First-principles data

crystal  space group  theory  result
Cs6AgCl5  C2/m  r2SCAN+rVV10  Bader volume averaged over Cs sites 40.7 Å3; Bader volume averaged over Ag sites 51.8 Å3; Bader volume averaged over Cl sites 40.3 Å3
Sm₃Ga₅O₁₂  Ia-3d  r²SCAN  Bader volume averaged over Sm sites 14.5 Å3; Bader volume averaged over Ga sites 8.1 Å3; Bader volume averaged over O sites 13.0 Å3